Calculated properties

| Crystal | Symmetry | Method | Remark | Formation energy [eV/atom] |
|---|---|---|---|---|
| Sn3Se2Te4 | P-3m1 | rVV10 | - | -0.16 |
| SnGe2Te3 | Cm | LDA | doubtful: it includes the strain energy of another functional's geometry | -0.14 |
| Fe2SnGe | P4/mmm | PET-OMat-S (machine-learned potential) | - | 0.23 |
| ordered Cd0.5Zn0.5Se0.5Te0.5 | P3m1 | LDA | doubtful: it includes the strain energy of another functional's geometry | -0.42 |